Simulation summary

gas-phase reaction Ti(C5Me5)(OEt)3 → Ti(C5Me5)(OEt)2 + OEt by a collision-limit estimate on PBE0-D3(BJ) (remark: not checked against measurements) -> maximum possible log10 k∞ at 200 °C, k∞ in s⁻¹ -16.8, maximum possible log10 k∞ at 300 °C, k∞ in s⁻¹ -10.2, maximum possible log10 k∞ at 400 °C, k∞ in s⁻¹ -5.6
gas-phase reaction HfCp(NEtMe)3 → HfCp(NEtMe)2 + NEtMe by a collision-limit estimate on r²SCAN-D4//PBE0-D3(BJ) (remark: not checked against measurements) -> maximum possible log10 k∞ at 200 °C, k∞ in s⁻¹ -17.6, maximum possible log10 k∞ at 300 °C, k∞ in s⁻¹ -11.0, maximum possible log10 k∞ at 400 °C, k∞ in s⁻¹ -6.3
the gas-phase reaction MgCp(CF3) → MgCp + CF3 by a collision-limit estimate on r²SCAN-D4//PBE0-D3(BJ) (remark: not checked against measurements) -> maximum possible log10 k∞ at 200 °C, k∞ in s⁻¹ -11.3, maximum possible log10 k∞ at 300 °C, k∞ in s⁻¹ -6.2, maximum possible log10 k∞ at 400 °C, k∞ in s⁻¹ -2.7
gas-phase reaction TaEtCl4 → TaCl4 + Et by a collision-limit estimate on CCSD(T)//PBE0-D3(BJ) (remark: not checked against measurements) -> maximum possible log10 k∞ at 200 °C, k∞ in s⁻¹ -4.1, maximum possible log10 k∞ at 300 °C, k∞ in s⁻¹ 0.1, maximum possible log10 k∞ at 400 °C, k∞ in s⁻¹ 3.0
gas-phase reaction BH2(NMe2) → BH(NMe2) + H by a collision-limit estimate on r²SCAN-D4//PBE0-D3(BJ) (remark: not checked against measurements) -> maximum possible log10 k∞ at 200 °C, k∞ in s⁻¹ -29.5, maximum possible log10 k∞ at 300 °C, k∞ in s⁻¹ -21.3, maximum possible log10 k∞ at 400 °C, k∞ in s⁻¹ -15.6
the gas-phase reaction Cu(dmamp)2 → Cu(dmamp) + dmamp, dmamp: 1-dimethylamino-2-methyl-2-propoxo by a collision-limit estimate on r²SCAN-D4//PBE0-D3(BJ) (remark: not checked against measurements) -> maximum possible log10 k∞ at 200 °C, k∞ in s⁻¹ -18.2, maximum possible log10 k∞ at 300 °C, k∞ in s⁻¹ -11.2, maximum possible log10 k∞ at 400 °C, k∞ in s⁻¹ -6.3
gas-phase reaction Si(OMe)3(OCH2CF3) → Si(OMe)3 + OCH2CF3 by a collision-limit estimate on ωB97M-V//PBE0-D3(BJ) (remark: not checked against measurements) -> maximum possible log10 k∞ at 200 °C, k∞ in s⁻¹ -38.4, maximum possible log10 k∞ at 300 °C, k∞ in s⁻¹ -28.1, maximum possible log10 k∞ at 400 °C, k∞ in s⁻¹ -20.9
gas-phase reaction GaH2(hmds) → GaH2 + hmds, hmds: bis(trimethylsilyl)amido by a collision-limit estimate on PBE0-D3(BJ) (remark: not checked against measurements) -> maximum possible log10 k∞ at 200 °C, k∞ in s⁻¹ -23.6, maximum possible log10 k∞ at 300 °C, k∞ in s⁻¹ -16.2, maximum possible log10 k∞ at 400 °C, k∞ in s⁻¹ -11.0